First-principles data

1. α-cristobalite SiO2(101) with 4.9 single silanols per nm², reaction O-H* + Co(MeCp)2 → O-Co(MeCp)* + MeCpH (first ligand exchange), 1.63 nm² cell: r2SCAN+rVV10 zero-point vibrational energy (ZPVE) correction to the barrier height, measured from the adsorbed state 0.01 eV, zero-point vibrational energy (ZPVE) correction to the TS energy, relative to the separated reactants 0.04 eV, zero-point energy correction to the adsorption energy before reaction 0.03 eV